{"formula": "Sc (scandium)", "sg": "P6_3/mmc", "case": "slip by 1/3[-1-123] on (11-22)", "xc": "r²SCAN", "remark": "not checked against measurements", "γ_us (normal and lateral relaxation) [mJ/m²]": 668, "normalised shear displacement at the peak of the γ-line, relaxed laterally and along the normal": 0.71}